Task: estimate the r²SCAN+rVV10, without spin-orbit coupling, over all directions result for monoclinic K2GeSe3 [P2_1/c].
Answer: mean electron effective mass 0.62 electron masses

Task: estimate the r²SCAN result for tetragonal BaMn3Co8Ge3As2 [P-4m2].
Answer: shear modulus 47 GPa and Young's modulus 122 GPa